## wurtzite AlN(0001) capacitor with shorted WSi2(110) electrodes, 8 cation planes thick, tetragonal WSi2 strained to fit the film, abrupt single-domain model, polarized from bottom to top, with one N moved from the film's outermost layer into the electrode at the bottom interface, one per 75 Å², neutral cell
PBEsol on r2SCAN+rVV10 geometries results
remark: not checked against measurements; an electrode reconstructed
reaction energy for nitrogen transfer from the film into the electrode: 2.84 eV